Relaxed structures from a DFT study of these cases:
- the Cl-Cl pair (Cl off-centre on a vacant Ru site) in Ru (P63/mmc); 96-site supercell
- Cl off-centre on a vacant Ru site in Ru (P63/mmc); 96-site supercell

They can include metastable forms, forms that only their symmetry keeps from distorting, and reference structures, such as a clean host or a free molecule. Many lattices were held, and may come from another functional. Learned potentials proposed many of the starting structures, and made any amorphous part.

A supercell with Cl in place of Ru and Cl in place of Ru (2 Cl and 94 Ru atoms), relaxed in r2SCAN:
96
Lattice="10.8325 0 0 -5.4162 9.3812 0 0 0 12.8055" pbc="T T T"
Cl -0.394 1.791 0.662
Ru 8.073 1.546 1.084
Ru 2.797 1.608 1.125
Ru 5.427 1.561 1.077
Ru 4.068 3.905 1.079
Ru 6.772 3.908 1.073
Ru -1.364 3.962 1.084
Ru 1.41 3.964 1.075
Ru -2.701 6.246 1.077
Ru 0.001 6.253 1.074
Ru 2.699 6.259 1.069
Ru 5.422 6.251 1.079
Ru -4.057 8.5 1.125
Ru 4.042 8.524 1.075
Ru -1.348 8.596 1.088
Ru 1.356 8.599 1.074
Ru 1.352 0.783 3.249
Ru 4.08 0.778 3.223
Ru 6.769 0.781 3.216
Ru 9.485 0.765 3.246
Ru 0.018 3.13 3.246
Ru 2.704 3.129 3.205
Ru 5.424 3.128 3.208
Ru 8.139 3.119 3.206
Ru -1.354 5.473 3.216
Ru 1.358 5.475 3.212
Ru 4.064 5.471 3.214
Ru 6.774 5.465 3.208
Ru -2.695 7.804 3.223
Ru -0.001 7.818 3.209
Ru 2.708 7.813 3.212
Ru 5.413 7.82 3.205
Ru 0.002 1.562 5.325
Ru 2.713 1.566 5.342
Ru 5.421 1.564 5.339
Ru 8.122 1.561 5.34
Ru -1.353 3.912 5.34
Ru 1.355 3.911 5.347
Ru 4.065 3.91 5.332
Ru 6.775 3.906 5.336
Ru -2.707 6.25 5.339
Ru 0.003 6.255 5.335
Ru 2.709 6.254 5.34
Ru 5.416 6.251 5.332
Ru -4.062 8.594 5.342
Ru -1.354 8.6 5.348
Ru 1.354 8.597 5.335
Ru 4.06 8.598 5.347
Ru 1.352 0.783 7.481
Ru 4.064 0.785 7.465
Ru 6.766 0.781 7.467
Ru 9.474 0.779 7.464
Ru 0 3.133 7.464
Ru 2.71 3.129 7.458
Ru 5.416 3.13 7.47
Ru 8.125 3.127 7.457
Ru -1.355 5.477 7.467
Ru 1.354 5.476 7.474
Ru 4.062 5.473 7.466
Ru 6.768 5.471 7.47
Ru -2.71 7.814 7.465
Ru -0.005 7.821 7.47
Ru 2.705 7.816 7.474
Ru 5.416 7.815 7.458
Ru 0.002 1.562 9.557
Ru 2.702 1.581 9.559
Ru 5.417 1.564 9.589
Ru 8.106 1.568 9.582
Ru -1.367 3.922 9.582
Ru 1.357 3.906 9.601
Ru 4.062 3.914 9.594
Ru 6.771 3.909 9.596
Ru -2.708 6.253 9.589
Ru -0.003 6.262 9.597
Ru 2.706 6.255 9.591
Ru 5.412 6.252 9.594
Ru -4.08 8.597 9.559
Ru -1.369 8.608 9.6
Ru 1.346 8.599 9.597
Ru 4.066 8.598 9.601
Ru 9.39 0.737 11.681
Ru 4.113 0.8 11.722
Ru 6.76 0.784 11.728
Ru 5.414 3.127 11.731
Ru 8.118 3.131 11.718
Ru -0.005 3.226 11.681
Ru 2.728 3.203 11.73
Ru -1.361 5.48 11.728
Ru 1.348 5.476 11.727
Ru 4.071 5.467 11.737
Ru 6.769 5.474 11.731
Ru -2.698 7.765 11.722
Ru -0.002 7.819 11.733
Ru 2.702 7.821 11.727
Ru 5.361 7.762 11.73
Cl 1.748 0.554 12.144

A supercell with Cl in place of Ru and Cl in place of Ru (2 Cl and 94 Ru atoms), relaxed in r2SCAN:
96
Lattice="10.8325 0 0 -5.4162 9.3812 0 0 0 12.8055" pbc="T T T"
Cl -0.462 1.831 0.634
Ru 8.053 1.547 1.071
Ru 2.767 1.598 1.06
Ru 5.406 1.563 1.062
Ru 4.067 3.905 1.062
Ru 6.77 3.909 1.068
Ru -1.376 3.979 1.071
Ru 1.414 3.974 1.077
Ru -2.713 6.263 1.062
Ru -0.006 6.255 1.067
Ru 2.694 6.263 1.061
Ru 5.422 6.252 1.062
Ru -4.062 8.531 1.06
Ru 4.036 8.515 1.077
Ru -1.365 8.606 1.075
Ru 1.351 8.604 1.067
Cl 1.15 0.899 2.656
Ru 4.113 0.782 3.22
Ru 6.763 0.787 3.208
Ru 9.454 0.753 3.248
Ru 5.422 3.126 3.208
Ru 8.143 3.116 3.214
Ru 0.013 3.162 3.248
Ru 2.746 3.187 3.217
Ru -1.362 5.476 3.208
Ru 1.355 5.478 3.214
Ru 4.071 5.468 3.205
Ru 6.774 5.468 3.208
Ru -2.683 7.773 3.22
Ru -0.001 7.818 3.205
Ru 2.704 7.814 3.214
Ru 5.384 7.755 3.217
Ru 5.423 1.564 5.348
Ru 8.119 1.557 5.345
Ru -1.351 3.917 5.345
Ru 1.363 3.899 5.334
Ru 4.07 3.914 5.345
Ru 6.778 3.905 5.337
Ru -2.705 6.248 5.348
Ru 5.416 6.245 5.345
Ru 0.002 6.254 5.341
Ru 2.709 6.253 5.347
Ru -1.364 8.605 5.321
Ru 1.355 8.598 5.341
Ru 4.075 8.597 5.334
Ru 0.006 1.56 5.382
Ru 2.712 1.559 5.365
Ru -4.056 8.599 5.365
Ru 1.36 0.778 7.453
Ru 4.063 0.783 7.47
Ru 6.768 0.78 7.474
Ru 9.475 0.776 7.474
Ru 0.003 3.133 7.474
Ru 2.713 3.125 7.468
Ru 5.419 3.128 7.47
Ru 8.128 3.125 7.455
Ru -1.354 5.476 7.474
Ru 1.357 5.473 7.469
Ru 4.063 5.472 7.476
Ru 6.77 5.469 7.47
Ru -2.709 7.816 7.47
Ru -0.001 7.818 7.465
Ru 2.709 7.815 7.469
Ru 5.421 7.814 7.468
Ru 0.006 1.56 9.592
Ru 2.71 1.57 9.6
Ru 5.412 1.565 9.6
Ru 8.109 1.567 9.592
Ru -1.365 3.92 9.592
Ru 1.367 3.917 9.584
Ru 4.062 3.906 9.606
Ru 6.774 3.907 9.596
Ru -2.712 6.257 9.6
Ru -0.002 6.26 9.602
Ru 2.704 6.257 9.598
Ru 5.419 6.255 9.606
Ru -4.067 8.595 9.6
Ru -1.356 8.601 9.588
Ru 1.348 8.598 9.602
Ru 4.061 8.584 9.584
Ru 9.421 0.734 11.686
Ru 1.378 0.768 11.693
Ru 4.057 0.786 11.737
Ru 6.75 0.781 11.72
Ru 2.708 3.129 11.737
Ru 5.416 3.13 11.735
Ru 8.106 3.138 11.719
Ru 0.013 3.201 11.686
Ru -1.363 5.49 11.72
Ru 1.351 5.473 11.726
Ru 4.059 5.474 11.728
Ru 6.768 5.471 11.735
Ru -2.714 7.82 11.737
Ru -0.006 7.821 11.734
Ru 2.706 7.82 11.726
Ru 5.414 7.816 11.737

A supercell with Cl in place of Ru and Cl in place of Ru (2 Cl and 94 Ru atoms), relaxed in r2SCAN:
96
Lattice="10.8325 0 0 -5.4162 9.3812 0 0 0 12.8055" pbc="T T T"
Cl 0 1.537 0.482
Ru 2.766 1.56 1.088
Ru 5.416 1.557 1.07
Ru 8.067 1.56 1.088
Ru 4.06 3.908 1.078
Ru 6.772 3.908 1.078
Ru -1.386 3.96 1.088
Ru 1.386 3.96 1.088
Ru 0 6.246 1.073
Ru 5.416 6.186 1.104
Ru -2.691 6.25 1.063
Ru 2.691 6.25 1.063
Ru -3.957 8.586 1.136
Ru -1.349 8.598 1.079
Ru 1.349 8.598 1.079
Ru 3.957 8.586 1.136
Ru 1.356 0.787 3.238
Ru 4.073 0.781 3.215
Ru 6.76 0.781 3.215
Ru 9.477 0.787 3.238
Ru 0 3.116 3.233
Ru 2.699 3.121 3.2
Ru 5.416 3.125 3.21
Ru 8.134 3.121 3.2
Ru -1.358 5.475 3.217
Ru 1.358 5.475 3.217
Ru 4.059 5.469 3.212
Ru 6.773 5.469 3.212
Ru -2.691 7.803 3.223
Ru 0 7.813 3.212
Ru 2.691 7.803 3.223
Ru 5.416 7.829 3.223
Ru 0 1.562 5.328
Ru 2.712 1.561 5.335
Ru 5.416 1.564 5.343
Ru 8.121 1.561 5.335
Ru -1.351 3.911 5.338
Ru 1.351 3.911 5.338
Ru 4.061 3.908 5.33
Ru 6.771 3.908 5.33
Ru 0 6.249 5.337
Ru 5.416 6.252 5.34
Ru -4.056 8.598 5.343
Ru -1.353 8.599 5.334
Ru 1.353 8.599 5.334
Ru 4.056 8.598 5.343
Ru -2.709 6.251 5.359
Ru 2.709 6.251 5.359
Ru 2.707 3.13 7.446
Ru 8.126 3.13 7.446
Ru 1.36 0.783 7.462
Ru 4.064 0.782 7.472
Ru 6.769 0.782 7.472
Ru 9.472 0.783 7.462
Ru 0 3.129 7.466
Ru 5.416 3.133 7.469
Ru -1.355 5.473 7.475
Ru 1.355 5.473 7.475
Ru 4.065 5.47 7.468
Ru 6.767 5.47 7.468
Ru -2.704 7.82 7.471
Ru 0 7.817 7.463
Ru 2.704 7.82 7.471
Ru 5.416 7.819 7.478
Ru 0 1.553 9.583
Ru 2.725 1.578 9.583
Ru 5.416 1.568 9.594
Ru 8.108 1.578 9.583
Ru -1.357 3.912 9.594
Ru 1.357 3.912 9.594
Ru 4.058 3.906 9.589
Ru 6.774 3.906 9.589
Ru -2.717 6.261 9.606
Ru 0 6.256 9.596
Ru 2.717 6.261 9.606
Ru 5.416 6.265 9.572
Ru -4.061 8.594 9.567
Ru -1.343 8.6 9.591
Ru 1.344 8.6 9.591
Ru 4.061 8.594 9.567
Ru 1.459 0.795 11.67
Ru 4.067 0.783 11.726
Ru 6.766 0.783 11.726
Ru 9.373 0.795 11.67
Ru 2.725 3.131 11.742
Ru 5.416 3.135 11.733
Ru 8.107 3.131 11.742
Ru 0 3.196 11.702
Ru 4.031 5.421 11.718
Ru 6.802 5.421 11.718
Ru -1.356 5.473 11.728
Ru 1.356 5.473 11.728
Ru -2.651 7.821 11.717
Ru 0 7.825 11.736
Ru 2.651 7.821 11.717
Cl 5.416 7.845 12.323

A supercell with Cl in place of Ru and Cl in place of Ru (2 Cl and 94 Ru atoms), relaxed in r2SCAN:
96
Lattice="10.8325 0 0 -5.4162 9.3812 0 0 0 12.8055" pbc="T T T"
Cl 0 1.564 0.438
Ru 2.773 1.568 1.093
Ru 5.416 1.558 1.071
Ru 8.059 1.568 1.093
Ru 4.06 3.907 1.067
Ru 6.773 3.907 1.067
Ru -1.391 3.963 1.093
Ru 1.391 3.963 1.093
Ru -2.703 6.257 1.071
Ru 0 6.25 1.071
Ru 2.703 6.257 1.071
Ru 5.416 6.257 1.067
Ru -4.034 8.541 1.093
Ru 4.034 8.541 1.093
Ru -1.357 8.601 1.071
Ru 1.357 8.601 1.071
Ru 1.354 0.782 3.222
Ru 4.07 0.779 3.213
Ru 6.762 0.779 3.213
Ru 9.478 0.782 3.222
Ru 0 3.127 3.222
Ru 2.702 3.123 3.187
Ru 5.416 3.132 3.21
Ru 8.131 3.123 3.187
Ru -1.356 5.481 3.213
Ru 1.356 5.481 3.213
Ru 4.066 5.47 3.21
Ru 6.766 5.47 3.21
Ru -2.702 7.812 3.213
Ru 0 7.818 3.199
Ru 2.702 7.812 3.213
Ru 5.416 7.825 3.187
Ru 0 1.564 5.298
Ru 2.715 1.566 5.329
Ru 5.416 1.567 5.335
Ru 8.117 1.566 5.329
Ru -1.359 3.914 5.329
Ru 1.359 3.914 5.329
Ru 4.059 3.907 5.33
Ru 6.774 3.907 5.33
Ru -2.711 6.252 5.335
Ru 0 6.258 5.331
Ru 2.711 6.252 5.335
Ru 5.416 6.258 5.33
Ru -4.06 8.592 5.329
Ru -1.351 8.597 5.331
Ru 1.351 8.597 5.331
Ru 4.06 8.592 5.329
Ru 1.425 0.741 7.435
Ru 9.408 0.741 7.435
Ru 0 3.209 7.435
Ru 4.065 0.781 7.463
Ru 6.768 0.781 7.463
Ru 2.712 3.129 7.461
Ru 5.416 3.13 7.466
Ru 8.121 3.129 7.461
Ru -1.355 5.475 7.463
Ru 1.355 5.475 7.463
Ru 4.065 5.471 7.466
Ru 6.768 5.471 7.466
Ru -2.707 7.816 7.463
Ru 0 7.818 7.463
Ru 2.707 7.816 7.463
Ru 5.416 7.814 7.461
Cl 0 1.564 9.035
Ru 2.784 1.572 9.616
Ru 5.416 1.558 9.598
Ru 8.049 1.572 9.616
Ru 4.06 3.908 9.602
Ru 6.773 3.908 9.602
Ru -1.399 3.97 9.616
Ru 1.399 3.97 9.616
Ru -2.703 6.257 9.598
Ru 0 6.253 9.602
Ru 2.703 6.257 9.598
Ru 5.416 6.257 9.602
Ru -4.032 8.53 9.616
Ru 4.032 8.53 9.616
Ru -1.355 8.6 9.602
Ru 1.355 8.6 9.602
Ru 1.438 0.734 11.718
Ru 9.395 0.734 11.718
Ru 4.072 0.779 11.744
Ru 6.761 0.779 11.744
Ru 2.701 3.123 11.738
Ru 5.416 3.13 11.741
Ru 8.132 3.123 11.738
Ru 0 3.223 11.718
Ru -1.357 5.482 11.744
Ru 1.357 5.482 11.744
Ru 4.064 5.471 11.741
Ru 6.768 5.471 11.741
Ru -2.701 7.811 11.744
Ru 0 7.818 11.738
Ru 2.701 7.811 11.744
Ru 5.416 7.826 11.738

A supercell with Cl in place of Ru and Cl in place of Ru (2 Cl and 94 Ru atoms), relaxed in r2SCAN:
96
Lattice="10.8325 0 0 -5.4162 9.3812 0 0 0 12.8055" pbc="T T T"
Cl 0.025 1.605 0.507
Ru -0.035 6.304 1.048
Ru 2.744 6.316 1.046
Ru 2.8 1.511 1.067
Ru 5.42 1.556 1.06
Ru 8.064 1.569 1.086
Ru 4.118 3.911 1.052
Ru 6.762 3.901 1.074
Ru -1.448 3.963 1.067
Ru -2.706 6.265 1.06
Ru 5.411 6.257 1.067
Ru -4.036 8.55 1.082
Ru 4.026 8.537 1.089
Ru -1.345 8.6 1.074
Ru 1.36 8.596 1.067
Cl 1.331 3.866 1.627
Ru 1.352 0.767 3.245
Ru 4.069 0.777 3.218
Ru 6.764 0.779 3.214
Ru 9.477 0.776 3.238
Ru 2.765 3.078 3.239
Ru 5.413 3.125 3.217
Ru 8.128 3.122 3.204
Ru -1.366 5.48 3.205
Ru 1.353 5.529 3.228
Ru 4.065 5.471 3.202
Ru 6.766 5.472 3.213
Ru -2.706 7.812 3.214
Ru 0.001 7.812 3.209
Ru 2.704 7.81 3.217
Ru 5.418 7.825 3.198
Ru -0.085 3.089 3.289
Ru -0.003 1.55 5.332
Ru 2.712 1.553 5.343
Ru 5.421 1.562 5.343
Ru 8.118 1.559 5.346
Ru 4.069 3.91 5.341
Ru 6.768 3.907 5.342
Ru -2.708 6.251 5.345
Ru -0.003 6.255 5.334
Ru 2.711 6.253 5.34
Ru 5.411 6.254 5.337
Ru -4.059 8.6 5.342
Ru -1.356 8.596 5.341
Ru 1.355 8.6 5.339
Ru 4.058 8.596 5.345
Ru -1.367 3.914 5.352
Ru 1.351 3.908 5.364
Ru 1.36 0.78 7.484
Ru 4.066 0.78 7.47
Ru 6.771 0.781 7.475
Ru 9.474 0.779 7.467
Ru -0.001 3.128 7.47
Ru 2.712 3.123 7.456
Ru 5.417 3.129 7.469
Ru 8.119 3.123 7.453
Ru -1.353 5.479 7.487
Ru 1.355 5.478 7.473
Ru 4.064 5.472 7.485
Ru 6.767 5.475 7.47
Ru -2.709 7.816 7.471
Ru 0.001 7.817 7.465
Ru 2.709 7.817 7.47
Ru 5.418 7.817 7.455
Ru -0.001 1.566 9.576
Ru 2.72 1.565 9.597
Ru 5.419 1.567 9.599
Ru 8.123 1.566 9.606
Ru -1.365 3.917 9.588
Ru 1.364 3.918 9.608
Ru 4.063 3.905 9.598
Ru 6.773 3.91 9.595
Ru -2.708 6.257 9.598
Ru 0.001 6.262 9.594
Ru 2.709 6.26 9.595
Ru 5.414 6.259 9.603
Ru -4.06 8.593 9.599
Ru -1.351 8.596 9.596
Ru 1.354 8.598 9.601
Ru 4.065 8.598 9.6
Ru 1.425 0.757 11.701
Ru 4.07 0.779 11.722
Ru 6.776 0.783 11.731
Ru 9.429 0.754 11.712
Ru 2.72 3.136 11.695
Ru 5.422 3.128 11.726
Ru 8.112 3.133 11.735
Ru -0.009 3.219 11.651
Ru -1.348 5.472 11.736
Ru 1.358 5.476 11.702
Ru 4.057 5.467 11.742
Ru 6.769 5.477 11.726
Ru -2.708 7.822 11.723
Ru -0.001 7.824 11.725
Ru 2.713 7.825 11.723
Ru 5.419 7.815 11.738
